Computed values

- polar o-Hf0.75Zr0.25O2 with 6.25% of the cations replaced by Sr and 3.12% of the O sites left vacant as compensation, stress-free, one quasi-random Hf23Zr7Sr2O62 cell, uniform polarization reversal with oxygen crossing the cation planes, through Pbcm: r2SCAN+rVV10 (remark: this method missed its lab check; real films switch at far lower fields) homogeneous-switching coercive field from the path's steepest slope, forward 17.8 MV/cm, backward-switching intrinsic Ec, from the steepest gradient of the energy–polarization path 17.7 MV/cm
- In-Zn-O in the amorphous phase (In:Zn at. ratio 1:3), Zn atom (bonded to 5 O at 1.94 to 2.44 Å), defect-free, quenched sample 7: HSE06 on r2SCAN geometries (remark: such values missed their lab check; a learned potential made the glass) ⁶⁷Zn quadrupole coupling constant (C_Q) 24.1 MHz
- Hf0.5Zr0.5O2 in the tetragonal P42/nmc structure with Mg replacing 6.25% of the cations, charge-balanced by vacancies on 3.12% of the O sites, clamped to the polar phase's (111) plane at -2% biaxial strain, in its own lowest orientation, one quasi-random Hf15Zr15Mg2O62 cell: DFT-LDA (remark: the same calculation in r2SCAN+rVV10 missed its lab check; the tetragonal cell is distorted, and is tetragonal only on average) tr(ε^S)/3 (static, relative) 29.9, static permittivity normal to the film at fixed strain, with its fourfold axis at about 55° to the film's normal 29.5, lowest principal static dielectric constant at constant strain 21.0, intermediate principal value of the clamped static dielectric tensor 30.1, largest principal static dielectric constant at fixed strain 38.6
- amorphous InGaZnO4 with 6.9 OH per nm², band of the bend of OH bonded to In and Zr (the highest in wavenumber of 3 such; one mode per cell) at the reacting site after the step O-ZrCl3* + H2O → O-ZrCl2(OH)* + HCl (earlier: ZrCl4 binds at O-H and loses Cl as HCl), 1.2 nm² cell: rev-vdW-DF2 (remark: not checked against measurements; one small patch, and a learned potential made the glass; other bonds also changed, which the equation doesn't show; the product may have lower forms) surface-normal component of the infrared intensity per cell 11 km/mol
- Ca-Ge co-doped wurtzite AlN with 25% Ca and 25% Ge on the cation sites, stress-free, one quasi-random Al24Ca12Ge12N48 cell, lowest unconstrained path found for polarization reversal in 48 formula units: r2SCAN meta-GGA (remark: not checked against measurements) ferroelectric switching barrier 41.6 meV per formula unit
- reactant complex of the gas-phase ligand exchange AlH(CH3CH(CH3)O)(CH3) + AlH3 → AlH2(CH3CH(CH3)O) + AlH2(CH3), singlet: PBE0-D3(BJ)//ωB97X-D3(BJ) (remark: not checked against measurements) H(298 K) − ΣH(free reactants, 298 K) -195.0 kJ/mol
- amorphous Si3N4 functionalized with NH2 (4.3/nm²) and NH (4.3/nm²), etch step (*N)2SiF2 + HF(g) → (*N)SiF3 + *NH (HF breaking the Si-N back bond; once the site has reacted with 1 HF), at the Si that starts bonded to F at 1.59, F at 1.60, N at 1.72 and N at 1.73 Å, whose 1.72 Å bond breaks, 1.16 nm² cell: r2SCAN+rVV10 (remark: one patch of a glass that a learned potential made; one site of one small amorphous model; the surface is metastable, as it has a lower form) vibrational zero-point correction to ΔE‡ with respect to the pre-reaction adsorption complex -0.06 eV, vibrational zero-point correction to the saddle-point energy relative to the infinitely separated reactants 0.00 eV, change in zero-point energy upon adsorption, before reaction 0.07 eV
- monoclinic HfO2, (V_{O} + W_{Hf}) complex, charge 0, spin 1, on the O site with 4 Hf at a mean 2.20 Å, about C1 symmetry, nucleus: Hf with 6 O at 2.06 to 2.19 Å, 3.32 Å from the atom with the most spin: PBEsol on HSE06 geometries net unpaired spin inside the atomic Voronoi polyhedron 0.018 electrons